DFT results

- α-cristobalite SiO₂(101) surface with 4.9 single silanol groups per nm², band of the O-H stretch of weakly hydrogen-bonded OH bonded to Si (the lower in wavenumber of 2 such; 2 modes per cell) at the reacting site before the step O-H* + Mo(NtBu)2(NMe2)2 → O-Mo(NtBu)2(NMe2)* + HNMe2, 1.6 nm² cell: r2SCAN+rVV10 (remark: such values missed their lab check in r2SCAN+rVV10) harmonic vibrational frequency (intensity-weighted average) 3697 cm⁻¹, harmonic frequency with H replaced by D 2693 cm⁻¹